compound	case	theory	remark	result
gaseous RuF3Cl	name: chlorotrifluororuthenium	G0W0@ωB97X-D3(BJ)//ωB97X-D3(BJ)	not checked against measurements; a ground state's spin is unsure	binding energy of occupied level 7 (counted from the highest, with levels of like energy grouped) 13.8 eV; binding energy of occupied level 8 (counted from the highest, with levels of like energy grouped) 14.0 eV; binding energy of occupied level 9 (counted from the highest, with levels of like energy grouped) 14.2 eV; binding energy of occupied level 10 (counted from the highest, with levels of like energy grouped) 14.8 eV; binding energy of occupied level 11 (counted from the highest, with levels of like energy grouped) 14.8 eV; binding energy of occupied level 12 (counted from the highest, with levels of like energy grouped) 15.1 eV
corundum (aluminum(III) oxide)	pair made of Ca at the Al position and F at the O position, charge -2, atom: Ca with 5 O at 2.11 to 2.42 Å and 1 F at 2.18 Å, part of the defect	PBEsol ΔSCF on r2SCAN geometries	such values missed their lab check, which had only other elements	core-level Ca 2p binding-energy shift (relative to Ca on Al's site at charge -1) -0.66 eV